{"formula": "rhombohedral lutetium bromide (LuBr3)", "sg": "R-3", "xc": "DFT (r2SCAN)", "mean electron mass [m_e]": 1.42}
{"formula": "GaAlF6", "sg": "R-3", "xc": "r2SCAN+rVV10", "volume [Å³/atom]": 10.7}
{"formula": "RhTe3", "sg": "C2/m", "xc": "r2SCAN+D4, from the Fermi surface", "mean plasma frequency [eV]": 2.01}
{"formula": "NaLaTiO4", "sg": "P4/nmm", "xc": "HSE06, on the structure from r2SCAN, of the electrons alone, at long wavelengths", "birefringence in HSE06": 0.070, "refractive index in HSE06": 1.983}
{"formula": "Na2BeF4", "sg": "P21/c", "xc": "DFT (r2SCAN)", "static permittivity": 4.5}
{"formula": "hexagonal intermetallic KSr5Pt6", "sg": "P-6m2", "xc": "r2SCAN+rVV10", "energy of formation [eV/atom]": -0.70}
{"formula": "trigonal cerium copper phosphide (CeCu2P2)", "sg": "P-3m1", "xc": "DFT (r2SCAN)", "net moment [μB/atom]": 0.00}
{"formula": "rhombohedral bismuth molybdenum oxide (Bi6MoO12)", "sg": "R-3", "xc": "DFT (r2SCAN)", "net moment [μB/atom]": 0.00}